Calculated properties

r²SCAN+rVV10 gives CaAl2Se4 (I-4) a net magnetic moment μ of 0.00 μ_B/atom.
r²SCAN+rVV10 gives BrClSr (Pnma) a ρ of 3.85 g/cm³, a decomposition energy (negative if stable) of 69 meV/atom and a cohesive energy of 4.22 eV per atom.
r2SCAN meta-GGA gives manganese nickel nitride (P4/mmm) an enthalpy of formation of -0.25 eV per atom.
r2SCAN meta-GGA predicts that K₅Mo₃O₃₁Re₈ (Amm2) (remark: the magnetic order is undecided) has an energy by which FM order is favored over the best competing order of -3 meV per magnetic atom.
r²SCAN+U predicts that Mn₇O₁₂Pr (Im3̄) (remark: 4f moments left out) has a largest atom-resolved magnetic moment of 3.57 μB, a μ_0M_s of 1.56 T, an abs(P(EF)) of 100 % and an energy by which FM order is favored over the best competing order of 20 meV per magnetic atom.
r2SCAN meta-GGA gives U10Si9 (C2/m) an enthalpy of formation of -0.34 eV per atom.
HSE06 hybrid DFT predicts that CaMgN₄Zn₄ (P3̄m1) has an average volume per atom of 11.6 Å^3/atom.
r2SCAN meta-GGA gives ordered Hf₀.₅Zr₀.₅Pd (Amm2) a net magnetic moment μ of 0.00 μ_B/atom.
r²SCAN+rVV10 predicts that BrGaMgSe₂ (P3̄m1) has an enthalpy of formation of -1.15 eV per atom.
DFT (PBE) predicts that As₃Cr₂Li (P6₃/mcm) has a net magnetic moment μ of 0.70 μ_B/atom.
r2SCAN meta-GGA gives B₃ReU (P6₃/mmc) a ρ of 13.38 g/cm³, a decomposition energy (negative if stable) of -40 meV/atom, a cohesive energy of 6.89 eV per atom and a density of states at the Fermi energy of 0.48 per eV per atom.
r2SCAN meta-GGA predicts that potassium hexafluorotantalate(V) (P4₂/mcm) has a ρ of 4.14 g/cm³, a decomposition energy (negative if stable) of -42 meV/atom and a cohesive energy of 5.27 eV per atom.
r2SCAN meta-GGA predicts that Ge₂Y₃ (P4/mbm) has a net magnetic moment μ of 0.13 μ_B/atom.
r²SCAN+rVV10 predicts that CCr₂F₂ (P3̄m1) has a calculated minimum direct band gap of 1.99 eV.
r²SCAN+U gives CuF₇V (P1̄) a largest atom-resolved magnetic moment of 0.75 μB and a μ_0M_s of 0.00 T.
r²SCAN+rVV10 gives ordered Cs₀.₅Rb₀.₅ScI₃ (P6₃/mmc) a net magnetic moment μ of 0.00 μ_B/atom.
r²SCAN+rVV10 predicts that NdSbTe (P4/nmm) has a ρ of 7.31 g/cm³, a decomposition energy (negative if stable) of -95 meV/atom and a density of states at the Fermi energy of 0.22 per eV per atom.
r²SCAN+rVV10 predicts that BiBrCdO₂ (Amm2) has an average volume per atom of 19.9 Å^3/atom.
HSE06 hybrid DFT gives sodium aluminum hydroxycarbonate (Imma) a calculated VBM–CBM gap of 7.17 eV.
r2SCAN meta-GGA gives F₆KMn₂ (C2) an enthalpy of formation of -2.94 eV per atom.
r²SCAN+D4 predicts that silicon(IV) chloride (P2₁/c) has an average volume per atom of 28.3 Å^3/atom.
r2SCAN meta-GGA gives Co₁₁Hf₂ (P1̄) a largest atom-resolved magnetic moment of 1.97 μB, a μ_0M_s of 1.26 T, an abs(P(EF)) of 51 % and an energy by which FM order is favored over the best competing order of 57 meV per magnetic atom.
When TlSbTe2 (R-3m) is measured, the density is 7.26 g/cm³. r²SCAN+rVV10 gives thallium antimony ditelluride (R3̄m) a ρ of 7.22 g/cm³, a decomposition energy (negative if stable) of -27 meV/atom and a cohesive energy of 2.76 eV per atom.
r²SCAN+rVV10 predicts that Cl₆H₈N₂Ru (I4/mmm) has a ρ of 2.54 g/cm³, a decomposition energy (negative if stable) of -32 meV/atom and a cohesive energy of 3.28 eV per atom.
r2SCAN meta-GGA gives C₄TaV₃ (Pm3̄m) a ρ of 8.27 g/cm³, a decomposition energy (negative if stable) of 102 meV/atom, a cohesive energy of 7.08 eV per atom and a density of states at the Fermi energy of 0.53 per eV per atom.
AFQMC on the volume (with the RPA's size correction and r²SCAN's curve) gives BrCsI (I4/mmm) an AFQMC equilibrium volume of 47.92 Å^3/atom.
HSE06 hybrid DFT predicts that AuLi₃O₃ (P4₂/mnm) has a calculated minimum direct band gap of 3.82 eV.
r2SCAN meta-GGA predicts that LiO₆ScTi₂ (Pmc2₁) has a shear modulus of elasticity of 90.7 GPa and a Young's modulus of 233 GPa.
r2SCAN meta-GGA gives Ba2SrY4O9 (R32) a net magnetic moment μ of 0.00 μ_B/atom.
r2SCAN meta-GGA gives sodium chromate(VI) (P3̄m1) a net magnetic moment μ of 0.00 μ_B/atom.
DFT (PBE) gives As₂PtRb₂ (Cmcm) a ρ of 5.33 g/cm³, a decomposition energy (negative if stable) of -133 meV/atom and a cohesive energy of 3.10 eV per atom.
Experiment gives LaOF (phase not stated) a density of 6.02 g/cm³. r2SCAN meta-GGA predicts that lanthanum oxide fluoride (F4̄3m) has a ρ of 6.53 g/cm³, a decomposition energy (negative if stable) of 586 meV/atom and a cohesive energy of 6.12 eV per atom.